Simulation summary

- gaseous Fe(C8H18N)2 (C8H18N has SMILES CC(C)(C)[N-]C(C)(C)C), from the crystal with space group P212121, 4 formula units per primitive cell: r²SCAN on an unrelaxed geometry taken from a crystal energy of the S = 1 state relative to the S = 2 state 110 kJ/mol, energy of the S = 0 state relative to the S = 2 state 296 kJ/mol